Calculated properties

Task: estimate the HSE06-D3(BJ)//r²SCAN+rVV10 result for the reaction O-SiH2Me* + H2O → O-SiHMe(OH)* + H2 (co-reactant's ligand exchange; following O-H* + SiH3Me → O-SiH2Me* + H2; the grafted Si is bonded to one O of the surface) on a-SiO₂ at a surface coverage of 4.1 OH/nm² (computational cell spanning 1.45 nm^2) (remark: one patch of a glass that a learned potential made).
Answer: calculated gap of the thin slab with its surface states (before the step) 7.13 eV, highest occupied level of the slab (before the step, relative to vacuum) -8.93 eV, lowest unoccupied level of the slab (before the step, relative to vacuum) -1.80 eV, calculated gap of the thin slab with its surface states (at the transition state) 5.79 eV, calculated gap of the thin slab with its surface states (after the step, with any gaseous product gone) 6.96 eV and highest occupied level of the slab (after the step, with any gaseous product gone, relative to vacuum) -8.41 eV

Q: What does HSE06-D3(BJ)//r²SCAN+rVV10 give for the reaction In(CH3)3(g) → In(CH3)2* + CH3* (dissociative adsorption) at the two atoms of one dimer (bare Si and bare Si) on otherwise H-terminated Si(001)-(2×1) (computational cell spanning 2.36 nm^2) (remark: its k-points omit Γ, so the gap may be too wide)?
A: The calculated gap of the thin slab with its surface states (before the step) is 1.56 eV, the highest occupied level of the slab (before the step, relative to vacuum) is -5.34 eV, the lowest unoccupied level of the slab (before the step, relative to vacuum) is -3.78 eV and the calculated gap of the thin slab with its surface states (with the products adsorbed) is 2.40 eV.